Calculated properties

According to r2SCAN on a learned potential's geometries, one oxygen atom introduced into the amorphous Ni50Zr50 structure (averaged over cells) (remark: a learned potential made the glass) has a mean jump length along the easiest percolating path of 1.5 Å.